Calculated properties

When tetragonal TaFe₄P₂ (space group P4₂/mnm) is calculated with r2SCAN, the formation enthalpy is -0.36 eV atom⁻¹.

When rhombohedral Zn₅Fe₂O₈ (space group R3m) is calculated with r²SCAN+U, the shear modulus G is 49 GPa and the E is 134 GPa.

Experiment gives SiP (Cmc21) a formation enthalpy of -62 kJ/mol (298 K, relative to white phosphorus). When trigonal silicon phosphide (SiP) (space group P-3) (ISPIN = 1) is calculated with r²SCAN+rVV10, the formation enthalpy is -0.11 eV atom⁻¹.

When the tetragonal Co₅Ga₈(110) surface (space group P4/mmm) is calculated with r2SCAN, the surface energy is 1.31 J m-2.

We ran r2SCAN on Sr2CrMn2As2O2 (space group I4/mmm) and found that its average volume per atom is 17.6 A^3/atom.

When Ca2SnS4 (space group Cmmm) is calculated with r²SCAN+rVV10, the magnetic moment per atom is 0.00 μB/atom.

We ran r²SCAN+U+rVV10 on monoclinic TiSnO₂ (space group P2₁) and found that its density is 5.03 g/cm³, its E_hull (compound itself excluded from the hull) is 59 meV per atom and its DOS at E_F is 0.03 per eV per atom.

When PtGaSi2 (space group P-1) is calculated with r2SCAN, the calculated band gap E_g is 0.00 eV.

We ran r2SCAN on the tetragonal Fe₂MnGe(111) surface (space group P4/mmm) and found that its surface energy is 1.75 J m-2.

We ran r2SCAN on the cubic Ba₂SrSeO₆(210) surface (space group Fm-3m) and found that its surface energy is 1.01 J m-2.

When rhombohedral ZrTi₂NbMoN₅ (space group R3m) is calculated with r2SCAN, the shear modulus G is 171 GPa and the E is 429 GPa.

When cubic Zn₃CrN₄ (space group P-43m) is calculated with r2SCAN, the density is 5.62 g/cm³ and the cohesive energy is 3.60 eV atom⁻¹.

When BaZrNbSe5 (space group P-1) is calculated with r2SCAN, the formation enthalpy is -1.56 eV atom⁻¹.

We ran r2SCAN on V6InGa (space group P4/mmm) and found that its bulk modulus K is 141 GPa.

When Mn2Ir4Al3 (space group I4/mmm) is calculated with r2SCAN, the formation enthalpy is -0.83 eV atom⁻¹.

Experimentally, HfC (Fm-3m) has a formation enthalpy of -219 kJ/mol (NaCl type). When rock-salt HfC (space group Fm-3m) (compare: elements) is calculated with PBEsol, the PBEsol equilibrium volume is 12.22 A^3/atom and the energy of formation ΔE_f (GGA-PBEsol) is -0.995 eV atom⁻¹.

We ran the RPA on formation and cohesion (on r²SCAN's orbitals) on antiperovskite Mn₃AgN (space group Pm-3m) and found that its cohesive energy in the random-phase approximation is 3.20 eV atom⁻¹.

We ran r²SCAN+rVV10 on trigonal Cu₃Si₂Bi₃ (space group P-31m) and found that its magnetic moment per atom is 0.00 μB/atom.

We ran r²SCAN+rVV10 on orthorhombic VPdCuP₂ (space group Pmn2₁) and found that its density is 6.92 g/cm³, its E_hull (compound itself excluded from the hull) is 38 meV per atom, its cohesive energy is 4.66 eV atom⁻¹ and its DOS at E_F is 0.35 per eV per atom.

When monoclinic BiInNbTe₅ (space group P2₁/m) is calculated with r²SCAN+rVV10, the average volume per atom is 32.5 A^3/atom.

We ran r2SCAN on tetragonal Mg₄Si (space group P-42₁c) and found that its magnetic moment per atom is 0.00 μB/atom.

When the hexagonal Hf₅MnSb₃(21-30) surface (space group P6₃/mcm) is calculated with r2SCAN (remark: perhaps lowered by a distortion), the surface energy is 1.15 J m-2.

When hexagonal TlHg₃O₂F₃ (space group P6₃mc) is calculated with r²SCAN+rVV10, the magnetic moment per atom is 0.00 μB/atom.

We ran r2SCAN on La3Ni26 (space group P-3m1) and found that its density is 8.63 g/cm³, its E_hull (compound itself excluded from the hull) is 48 meV per atom, its cohesive energy is 4.68 eV atom⁻¹ and its DOS at E_F is 0.81 per eV per atom.